Computed values

DFT-r2SCAN gives Nb3Sb2 (R-3m) (at 1 GPa) a change in volume of -0.758 %. SevenNet-0 (machine-learned potential) gives In2Ga3As2Sb3 (Imm2) a shear modulus (Hill average) of 16.65 GPa, a Young's modulus (Hill average) of 44.04 GPa, a Poisson's ratio (Hill average) of 0.323, a Vickers hardness (empirical estimate) of 2.514 GPa, a longitudinal speed of sound in a polycrystal of 3.460 km/s and a transverse speed of sound in a polycrystal of 1.770 km/s. MACE-MPA-0 (machine-learned potential) gives Sr4CuAuSb2 (P4/mmm) a shear modulus (Hill average) of 17.95 GPa, a Young's modulus (Hill average) of 45.20 GPa, an elastic constant C11 of 54.01 GPa, an elastic constant C12 of 24.81 GPa, an elastic constant C13 of 15.29 GPa and an elastic constant C33 of 62.82 GPa. DFT-PBEsol predicts that In2GaAl2BAs6 (P1) (Cm ordering, 30% unlike pairs) (remark: doubtful: the gap is so narrow that the bands may be crossed or inverted) has a computed band gap of 0.11 eV. DFT-PBEsol predicts that RbGaHf2O6 (P4/mmm) (+4.5% biaxial strain parallel to (110)) has a mean in-plane stress, positive in tension of 11.87 GPa. DFT (LDA) gives Ni3Pb4 (C2/m) a density of states within about 0.2 eV of the Fermi level of 0.578 states/eV per atom. DFT-r2SCAN gives Sc5In2N7 (C2/m) (C2/m ordering, 48% unlike pairs) a density of 5.542 g/cm³, a mean distance to the nearest neighbour of 2.241 Å, a lattice constant a of 10.65 Å, a lattice constant b of 3.231 Å, a lattice constant c of 9.668 Å and a β of the conventional cell of 95.95 °. GFN1-xTB (tight binding) gives B2PAs (I-42d) (-0.8% uniaxial strain along [001]) a volume of 12.5 Å³/atom. PET-OMat-S (machine-learned potential) gives Ni5CuIn9 (P31m) (remark: without LO-TO splitting) a highest zone-center phonon frequency of 213 cm-1. PET-MAD-S 1.6 (machine-learned potential) gives InBiS2 (P2/c) (remark: without LO-TO splitting) a highest zone-center phonon frequency of 319 cm-1. DFT-r2SCAN predicts that PbTe (P63/mmc) (starting model isostructural with NiAs) has a shear modulus (Hill average) of 21.60 GPa, a Young's modulus (Hill average) of 55.17 GPa, an elastic constant C11 of 56.91 GPa, an elastic constant C12 of 27.96 GPa, an elastic constant C13 of 32.94 GPa and an elastic constant C33 of 75.83 GPa. As measured, PbTe (Fm-3m) has a shear modulus of 21.1 GPa (300 K, ultrasonic pulse-echo). As measured, PbTe (cubic, Fm-3m) has a Young's modulus of 56 GPa (polycrystal, 293 K). HSE06+D3 predicts that As2S3 (P-1) (+1% biaxial strain parallel to (001)) has a longest distance from As to its first shell of neighbours of 2.267 Å and a strain normal to the (001) plane of -0.356 %. SCAN gives Mn6BSi2 (P-62m) (FM state) a volume of 11.8 Å³/atom. HSE03 gives Cu8InSn2 (C2/m) a density of states within about 0.4 eV of the Fermi level of 0.232 states/eV per atom. DFT-PBEsol gives Pd5CuCd4 (P4/mmm) (+3% uniaxial strain parallel to [110]) a volume of 16.0 Å³/atom. DFT-r2SCAN gives Lu4CSe3 (Cmmm) a formation energy of -1.64 eV/atom. MACE-MPA-0 (machine-learned potential) gives HgGaF5 (Immm) a volume of 15.4 Å³/atom. vdW-DF3-opt2 predicts that RbMgAuTe2 (Cmme) has a volume of 33.4 Å³/atom. DFT-HSE06 predicts that Bi2WO6 (C2/m) (-4.5% uniaxial strain parallel to [010]) has a computed band gap of 3.16 eV. r²SCAN+D3(BJ) predicts that C17H15NO4 (P1) has a mean electron effective mass of 4.52 m_e. DFT-HSE06 gives Ag2CdTiSSe3 (Amm2) a computed smallest direct gap of 1.326 eV. DFT-HSE06 gives AuZn2Ga (P4/mmm) a density of states within about 0.2 eV of the Fermi level of 0.205 states/eV per atom and a mean Fermi velocity of 12.64 10⁵ m/s. DFT-r2SCAN gives ordered NiAl0.5In0.5 (Pmma) (strained +1.2% in shear between [010] and [100]) a density of states within about 0.4 eV of the Fermi level of 0.436 states/eV per atom, an energy relative to the unstrained cell of 0.359 meV/atom and a shear stress of 0.632 GPa. DFT-HSE06 predicts that WSe2 (P-6m2) (at a pressure of 2 GPa) has a computed band gap of 1.44 eV. In experiments on WSe2 (phase not stated) at ambient pressure, the band gap is 1.2 eV (multilayer, approximate).